Computed values

A Si atom (in SiH; bonded to H, and to 3 O of the surface) of reacted SiH2I2 (split into SiH (on O), H (on Al) and 2 × I (on Al)) on pristine α-Al2O3(0001) (coverage = 0.73/nm2) was studied in PBEsol ΔSCF on r²SCAN+rVV10 geometries (remark: its lab check passed, but had no case like this; other products may be lower), where its Si 2p3/2 XPS peak position on a binding-energy scale zeroed at the adsorbate-free surface's vacuum level and calibrated with one measured line equals 106.53 eV.
an N dangling bond (backed by three Ga) near the interface of Al2SiO5 on GaN(0001) (1.1 Å into the GaN from interface 2, the N face, (000-1), of GaN against Al2SiO5, total charge +1, reaction: among the atoms of N-H + H on an anion, a step that breaks N-H, Al-O, O-H, O-Al, Al-O and Al-O and forms N-H, Al-O, O-Al, Al-O, O-Al and O-H) was studied in HSE (remark: one path at one site in one model; an end point may not be fully relaxed; not checked against measurements), where its FS energy vs. bare neutral DB, H2(g) and a hole at the GaN VB edge equals -5.43 eV.